| compound | space group | method | mean atomic volume [Å³ per atom] |
|---|---|---|---|
| Fe₂Si | #164 | GGA-PBE | 10.9 |